First-principles data

Crystal  Symmetry  Method  Result
BaY2MgO5  Immm  r2SCAN  computed direct band gap 3.48 eV
tetragonal Cu4S4Ti  I-42m  HSE06  computed direct band gap 2.74 eV
vacancy-ordered double perovskite HfI6Rb2  -  HSE06  computed direct band gap 2.96 eV
BaPbTi2O6  P4mm  HSE06  computed direct band gap 3.63 eV
KScTe2  R-3m  HSE06  computed direct band gap 2.24 eV
orthorhombic As2K2Ni  Cmcm  HSE06  computed direct band gap 1.41 eV
delafossite CuO2Y  R-3m  r²SCAN+rVV10  computed direct band gap 2.91 eV
orthorhombic BaClO2Sb  Cmcm  HSE06  computed direct band gap 3.99 eV
Ba3AlP3  Cmce  HSE06  computed direct band gap 1.38 eV
BaAg2SiSe4  I-42m  HSE06  computed direct band gap 1.93 eV
tetragonal Se2Tl2Zn  P-4m2  HSE06+D3  computed direct band gap 1.65 eV; calculated density 8.13 g/cc; decomposition energy (negative if stable) 70 meV/atom
rhombohedral Cl3GaMg  R-3  r²SCAN+rVV10  computed direct band gap 3.87 eV